[PBE0] BaSr2O3 (space group P-3m1): calculated bandgap energy = 4.90 eV
[r²SCAN] VUC₂ (space group R-3m), (10-14) surface plane: work function = 2.86 eV
[r2SCAN+rVV10] VNi₂Te₃ (space group P6₃/mmc): mean atomic volume = 19.9 Å³ per atom
[r²SCAN] PdCd₁₅Hg₁₆O₁₆Se₁₆ (space group P1) (remark: the magnetic order is undecided): maximum on-site magnetic moment = 1.01 Bohr magnetons, saturation magnetisation μ_0M_s = 0.02 T, energy of the lowest non-ferromagnetic order relative to the ferromagnetic state = 0.0 meV per magnetic atom
[HSE] GeSi₇ (space group R3m): calculated minimum direct band gap = 1.99 eV, calculated band gap in the presence of spin-orbit coupling = 1.04 eV, theoretical density = 2.74 g/cc, energy above the lowest-energy combination of other phases = 7 meV per atom
[r²SCAN] VTi₂O₄ (space group Fdd2), (210) surface plane: γ_surf = 1.54 J/m²
[r²SCAN] Zn₁₁Hf₃ (space group Cmmm): net magnetic moment μ = 0.00 μB/atom
[the study of a defect (r2SCAN+rVV10, against HSE06's band edges)] Ga₇Te₁₀ (space group R32), Zn dopant on a Ga site: defect formation energy (DFE) with EF at the center of the band gap, under defect-favoring growth conditions = 0.24 eV